First-principles data

orthorhombic GaAlSb2(100) surface [No. 29], 15.0 Å thick by PBEsol -> valence band maximum below the vacuum level 4.4 eV
foordite SnNb2O6(001) surface, 11.1 Å thick by optPBE-vdW -> valence band maximum below the vacuum level 6.9 eV
trigonal HfSTe [No. 156], ultrathin sheet, 1L by r2SCAN+D3(BJ) -> valence band maximum below the vacuum level 4.8 eV
orthorhombic Ag2SnSTe2(100) surface [No. 36], 13.2 Å thick by HSE06 -> valence band maximum below the vacuum level 5.4 eV
tetragonal NaCuC2(110) surface [No. 123], 7.9 Å thick by r2SCAN+rVV10 -> valence band maximum below the vacuum level 5.3 eV
monoclinic SnBiSbTe4 [No. 10], ultrathin sheet, 2 layers thick by rVV10 -> valence band maximum below the vacuum level 5.0 eV
tetragonal FrK2NbO4(100) surface [No. 121], 16.2 Å thick by HSE06 -> valence band maximum below the vacuum level 6.2 eV
rhombohedral Pb3Sn2STe4(11-20) surface [No. 160], 6.7 Å thick by PBEsol -> valence band maximum below the vacuum level 4.4 eV